With B2GP-PLYP-D3(BJ)//ωB97X-D3(BJ), we obtain for the gas-phase ion-pair formation e⁻ + InMe(vinyl) → InMe⁺ + C2H3⁻ + e⁻ (remark: not checked against measurements) a thermochemical threshold energy at 0 K of 8.14 eV.

Calculations on the gas-phase conversion of SiCl4 to SiHCl2SiCl3 via silylation by SiH2Cl2 with release of HCl with ωB97X-D3(BJ) yield a reaction entropy at 298 K and 1 bar of 1.5 J/(mol K) and a zero-point contribution to the reaction enthalpy of -6.0 kJ/mol.

With ωB97M-V//ωB97X-D3(BJ), we obtain for the gas-phase dissociative ionization e⁻ + SnCl3(NEtMe) → SnCl2(NEtMe) + Cl⁺ + 2 e⁻ (remark: not checked against measurements) a thermochemical threshold energy at 0 K of 16.29 eV.

With transition-state theory on optB88-vdW//r²SCAN+rVV10 (no better than guessing on published processes), we obtain for the initial uptake of bis(tert-butylimido)bis(dimethylamido)molybdenum after the inhibitor bis(dimethylamino)dimethylsilane (100 Pa; a layer with a one-molecule gap in each cell wherever it stays) on bare Mo(110) versus amorphous Si3N4 with 4.3 NH2 and 4.3 NH per nm² (precursor at 10 Pa) (remark: r2SCAN+rVV10 missed its lab check on sticking probabilities; first steps on ideal surfaces, not a film's selectivity; one patch of a glass that a learned potential made; the slab has a lower form; this approach missed its lab check on selectivity; uptake on Mo(110) is rough) a log10 of the uptake rate on Mo(110) over that on Si3N4 (150 °C) of 2.7.

Calculations on a full inhibitor layer of butylphosphonic acid (bound by BuPO3H2 + OH* → PC4H10O3* + H2O) on amorphous MoO3 surface bearing 4.1 OH groups per square nanometer, a model of the native oxide on Mo metal (1.46 nm² cell, 3.4 molecules per nm²) with r²SCAN+rVV10 (remark: this method missed its lab check on layers' densities and losses; one patch of a glass that a learned potential made; sensitive to the site; some protons have moved) yield a mean reaction energy per molecule of -0.80 eV and a reaction energy of putting back the most weakly held molecule of -0.87 eV.

Calculations on an In atom (bonded to 5 O at 2.08 to 2.18 Å) in non-crystalline In–Ga–Zn oxide with [In]:[Ga]:[Zn] = 5:1:6 (defect-free, quenched sample 2) with r²SCAN with semicore states (remark: such values missed their lab check, which had only other elements; a learned potential made the glass) yield a quadrupole coupling C_Q of ¹¹⁵In of 203 MHz.

Calculations on the gas-phase reaction Sn(tBu)(NMe2)3 → SnH(tBu)(NMe2)2 + MeN=CH2 with transition-state theory on ωB97M-V//PBE0-D3(BJ) (remark: not checked against measurements) yield a log10 of the high-pressure rate constant in s⁻¹ (200 °C) of -13.0, a log10 of the high-pressure rate constant in s⁻¹ (300 °C) of -8.4 and a log10 of the high-pressure rate constant in s⁻¹ (400 °C) of -5.1.

Calculations on the reaction intermediate for Si–O bond cleavage by OH⁻ in the SiO2 cluster model Si(OH)3-OSi(OH)F2 in aqueous solution (3 further explicit waters, etchant at 1 mol/L, associative path; at this point: adduct) with ωB97M-V/SMD//B3LYP-D4 yield a Si-O Wiberg bond order (bond to the leaving group) of 0.50, an intrinsic atomic orbital charge on the central Si of 1.87 e and an intrinsic atomic orbital charge on the leaving O of -1.04 e.